ordered KAs0.5P0.5 (space group P2_12_12_1, No. 19) by r²SCAN+rVV10 => pressure dependence of the mean index of refraction d⟨n⟩/dP 0.91 10⁻³ per GPa, largest stress-optical coefficient 88.23 per TPa, maximum acousto-optic figure of merit M2 for longitudinal waves 163.70 10⁻¹⁵ s³/kg, Brillouin figure (n⁷p²/ρv)_max 622 10⁻⁹ m² s/kg
CuZn2AlSe4 (space group I-42m, No. 121) by r²SCAN => pressure dependence of the mean index of refraction d⟨n⟩/dP -3.46 10⁻³ per GPa, largest stress-optical coefficient 25.54 per TPa, maximum acousto-optic figure of merit M2 for longitudinal waves 9.44 10⁻¹⁵ s³/kg, Brillouin figure (n⁷p²/ρv)_max 41.2 10⁻⁹ m² s/kg
Tl3VO4 (space group P6_3, No. 173) by r²SCAN+rVV10 => pressure dependence of the mean index of refraction d⟨n⟩/dP 118.95 10⁻³ per GPa, largest stress-optical coefficient 32.46 per TPa, maximum acousto-optic figure of merit M2 for longitudinal waves 346.60 10⁻¹⁵ s³/kg, Brillouin figure (n⁷p²/ρv)_max 2449.5 10⁻⁹ m² s/kg
DyInI3Br (space group P21/c) by r²SCAN+rVV10 => pressure dependence of the mean index of refraction d⟨n⟩/dP 97.58 10⁻³ per GPa, largest stress-optical coefficient 82.8 per TPa, maximum acousto-optic figure of merit M2 for longitudinal waves 250.90 10⁻¹⁵ s³/kg, Brillouin figure (n⁷p²/ρv)_max 2029.6 10⁻⁹ m² s/kg
Tl4WO5 (space group I4) by r²SCAN+rVV10 => pressure dependence of the mean index of refraction d⟨n⟩/dP 37.11 10⁻³ per GPa, largest stress-optical coefficient 18.23 per TPa, maximum acousto-optic figure of merit M2 for longitudinal waves 163.90 10⁻¹⁵ s³/kg, Brillouin figure (n⁷p²/ρv)_max 1838.3 10⁻⁹ m² s/kg
orthorhombic InS (space group Pnnm, No. 58) by r²SCAN+rVV10 => pressure dependence of the mean index of refraction d⟨n⟩/dP 89.83 10⁻³ per GPa, largest stress-optical coefficient 41.09 per TPa, maximum acousto-optic figure of merit M2 for longitudinal waves 404.10 10⁻¹⁵ s³/kg, Brillouin figure (n⁷p²/ρv)_max 5103.3 10⁻⁹ m² s/kg
Nd2SmGa5O12 (space group I4_1/acd, No. 142) by r²SCAN => pressure dependence of the mean index of refraction d⟨n⟩/dP -0.84 10⁻³ per GPa, largest stress-optical coefficient 3.15 per TPa, maximum acousto-optic figure of merit M2 for longitudinal waves 0.39 10⁻¹⁵ s³/kg, Brillouin figure (n⁷p²/ρv)_max 1.8 10⁻⁹ m² s/kg
K3TeSeSBr (space group Pm, No. 6) by r²SCAN => pressure dependence of the mean index of refraction d⟨n⟩/dP 47.65 10⁻³ per GPa, maximum acousto-optic figure of merit M2 for longitudinal waves 122.77 10⁻¹⁵ s³/kg, Brillouin figure (n⁷p²/ρv)_max 1360.9 10⁻⁹ m² s/kg
Ca(IO3)2 (space group P2_1, No. 4) by r²SCAN+rVV10 => pressure dependence of the mean index of refraction d⟨n⟩/dP 56.31 10⁻³ per GPa, largest stress-optical coefficient 30.01 per TPa, maximum acousto-optic figure of merit M2 for longitudinal waves 137.60 10⁻¹⁵ s³/kg, Brillouin figure (n⁷p²/ρv)_max 1060.1 10⁻⁹ m² s/kg
Sr2RuH6 (space group Fm-3m, No. 225) by r²SCAN+rVV10 => pressure dependence of the mean index of refraction d⟨n⟩/dP 8.04 10⁻³ per GPa, largest stress-optical coefficient 4.18 per TPa, maximum acousto-optic figure of merit M2 for longitudinal waves 3.10 10⁻¹⁵ s³/kg, Brillouin figure (n⁷p²/ρv)_max 101.9 10⁻⁹ m² s/kg
DyInI3Cl (space group P2_1/c, No. 14) by r²SCAN+rVV10 => pressure dependence of the mean index of refraction d⟨n⟩/dP 94.23 10⁻³ per GPa, largest stress-optical coefficient 74.42 per TPa, maximum acousto-optic figure of merit M2 for longitudinal waves 234.10 10⁻¹⁵ s³/kg, Brillouin figure (n⁷p²/ρv)_max 2056.8 10⁻⁹ m² s/kg